Calculated properties

Calculations on CH3OH/Ru(0001) with rev-vdW-DF2 yield a shortest O-Ru distance (adsorbate O, surface Ru) of 2.25 Å, a C–H bond length in the adsorbate of 1.10 Å, a C–O bond length in the adsorbate of 1.45 Å and an O–H bond length in the adsorbate of 0.98 Å.